compound	space group	system	method	remark	result
GaN	P6$_3$mc	knocked-on nitrogen atom, wurtzite, PKA bonded to 4 Ga, 192-atom supercell at 0 K, recoil direction [0.45 -1 0.55 0.56], 32° from the direction to a bonded neighbor, impact parameter 1.0 Å with the Ga atom 1.6 Å ahead, single trajectory at a PKA energy of 15.7 eV	HSE06 on r2SCAN geometries	not checked against measurements	potential energy over the perfect crystal's (at the trajectory's highest frame) 13.92 eV
AlSb	F$\bar{4}$3m	knocked-on aluminum atom, PKA bonded to 4 Sb, 144-atom supercell, T = 0 K, recoil about 3° off [$\bar{1}$$\bar{1}$$\bar{1}$] and 68° from the direction to a bonded neighbor, impact parameter 2.3 Å with the Sb atom 4.6 Å ahead, single trajectory at a PKA energy of 24.8 eV	DFT-r2SCAN	not checked against measurements	potential energy over the perfect crystal's (at the trajectory's highest frame) 20.85 eV
GaInAs$_2$	-	knocked-on arsenic atom, zinc blende with CuAu ordering, recoil atom bonded to 2 Ga and 2 In, 144-atom cell, T = 0 K, recoil along [-1 0.89 0.53], 12° away from the closest nearest-neighbour bond direction, passing 0.5 Å from the Ga atom 2.4 Å ahead, one MD trajectory, recoil energy 10.9 eV	PBEsol on r2SCAN geometries	not checked against measurements	potential energy over the perfect crystal's (at the trajectory's highest frame) 7.36 eV
GaP	F$\bar{4}$3m	knocked-on gallium atom, primary knock-on atom with 4 bonds to P, initial kinetic energy 13.1 eV, directed along [-1 1 0.2], 43° from head-on with a bonded neighbor, aimed 0.5 Å wide of the Ga atom 3.8 Å ahead, one 144-atom simulation at 0 K	RPBE on r2SCAN geometries	not checked against measurements	potential energy over the perfect crystal's (at the trajectory's highest frame) 9.25 eV
Sb$_2$Te$_3$	-	knocked-on tellurium atom, tetradymite-type host, struck atom bonded to 3 Sb, 140-atom supercell, 0 K, lattice from r2SCAN+rVV10, kick about 3° from [10$\bar{1}$0], 64° from a neighbour bond, straight-line path 1.8 Å from the Sb atom 4.9 Å ahead, one MD trajectory after a 8.29 eV recoil	PBEsol on r2SCAN geometries	not checked against measurements	potential energy over the perfect crystal's (at the trajectory's highest frame) 5.40 eV
WS$_2$	-	knocked-on tungsten atom, 2H polytype, bonded to 6 S, 150-atom supercell at 0 K, r2SCAN+rVV10 lattice, recoil along [-1 0.73 0.27 -0.02], 55° off a bond direction, passing 0.8 Å from the W atom 3.1 Å ahead, single trajectory at 51.4 eV recoil	r2SCAN molecular dynamics	-	potential energy over the perfect crystal's (at 96 fs) 33.20 eV; potential energy over the perfect crystal's (at 141.28 fs) 33.75 eV; potential energy over the perfect crystal's (at 210.53 fs) 34.58 eV; potential energy over the perfect crystal's (at 313.32 fs) 34.08 eV; potential energy over the perfect crystal's (at 473.98 fs) 31.23 eV; potential energy over the perfect crystal's (at 703.78 fs) 26.54 eV
WSe2	-	recoiling Se atom, 2H polytype, bonded to 3 W, 150-atom cell at 0 K, at r2SCAN+rVV10's lattice, kicked along [-1 0.04 0.96 0.42], 4° from pointing at a bonded neighbour, on a line that passes 0.2 Å from the W atom 2.5 Å ahead, one trajectory after a recoil of 35.7 eV	r2SCAN molecular dynamics	-	potential energy over the perfect crystal's (at 694.97 fs) 19.40 eV; potential energy over the perfect crystal's (at 1040.55 fs) 17.43 eV
ZnGaInO$_4$	-	knocked-on oxygen atom, Ga/Zn-ordered layered cell with b shortest and c longest, coordinated by 3 In and 1 Zn, 182-atom cell, 0 K, kick tilted about 3° from [100], 60° off the closest bond direction, missing the In atom 3.9 Å downrange by 0.9 Å, one MD trajectory at 14.3 eV recoil energy	RPBE on r2SCAN geometries	not checked against measurements; may depend on the k-points and the cell's size	potential energy over the perfect crystal's (at the trajectory's highest frame) 10.82 eV
Si$_2$N$_2$O	-	knocked-on nitrogen atom, sinoite structure, c < b < a, PKA bonded to 3 Si, 200-atom supercell, 0 K, recoil along [-0.82 0.89 1], 38° from the direction to a bonded neighbor, impact parameter 1.0 Å with the O atom 2.5 Å ahead, single trajectory, PKA energy 20.6 eV	RPBE on r2SCAN geometries	not checked against measurements	potential energy over the perfect crystal's (at the trajectory's highest frame) 15.31 eV
AlF$_3$	-	knocked-on fluorine atom, α-AlF$_3$ structure, struck atom bonded to 2 Al, 176-atom cell, T = 0 K, recoil about 3° off [$\bar{1}$010] and 78° off the nearest bond vector, passing 0.2 Å from the F atom 3.4 Å ahead, one 20.6 eV recoil run	r2SCAN molecular dynamics	-	potential energy over the perfect crystal's (at 340.92 fs) 9.31 eV
AlAs	F$\bar{4}$3m	knocked-on aluminum atom, primary knock-on atom with 4 bonds to As, initial kinetic energy 10.9 eV, directed along [-1 1 0.2], 43° from head-on with a bonded neighbor, aimed 0.6 Å wide of the Al atom 4.0 Å ahead, one 144-atom simulation at 0 K	HSE06 on r2SCAN geometries	not checked against measurements	potential energy over the perfect crystal's (at the trajectory's highest frame) 9.59 eV
MgO	Fm-3m	recoiling O atom, bonded to 6 Mg, 184-atom cell at 0 K, kicked about 3° off [211], 33° from pointing at a bonded neighbour, on a line that passes 1.1 Å from the Mg atom 1.8 Å ahead, one trajectory after a recoil of 42.8 eV	r2SCAN molecular dynamics	-	potential energy over the perfect crystal's (at 28.1 fs) 24.20 eV; potential energy over the perfect crystal's (at 41.12 fs) 29.25 eV; potential energy over the perfect crystal's (at 62.35 fs) 33.30 eV; potential energy over the perfect crystal's (at 93.64 fs) 24.52 eV; potential energy over the perfect crystal's (at 139.12 fs) 21.65 eV; potential energy over the perfect crystal's (at 209.64 fs) 20.75 eV
SiO$_2$	-	knocked-on silicon atom, α-quartz structure, PKA coordinated by 4 O, 180-atom supercell, T = 0 K, recoil direction ~3° from [10$\bar{1}$0] and 50° from the direction to a bonded neighbor, impact parameter 1.0 Å to the O atom 4.0 Å ahead, single trajectory at a PKA energy of 35.7 eV	RPBE on r2SCAN geometries	not checked against measurements	potential energy over the perfect crystal's (at the trajectory's highest frame) 24.93 eV